* Si on the Cu site at the CSL interface between Al-terminated θ-CuAl$_{2}$(001) and N-terminated TaN(0001) in the WC structure, area per solute 1.08 nm², supercell with 3:15 surface cells, rotation angle 15°, in-plane strains in TaN of 0.1% and -3.7%: r²SCAN (remark: not checked against measurements; an idealized interface, with no sites tried inside the TaN; may depend strongly on the coverage; the conductor would break within itself first; the fracture surfaces are metastable) energy to move a solute from a substitutional site in bulk CuAl$_{2}$ to the CuAl$_{2}$ fracture surface (negative if bound) -0.81 eV
* Mn substituting for Cu at the coincidence interface of Al-terminated θ-CuAl2(001) with Ti(0001), interfacial solute density of one atom per 1.08 nm², 3:15 surface cells in coincidence at 15°, titanium layer strained by 0.1% and -3.6%: r²SCAN (remark: not checked against measurements; an idealized interface, with no sites tried inside the Ti; the partner has distorted; the host has moments that may be an artifact; the interface was relaxed in a higher electronic state; the conductor would break within itself first; the fracture surfaces are metastable) energy to segregate from a substitutional site in bulk CuAl$_{2}$ to the Ti fracture surface (negative if bound) 0.52 eV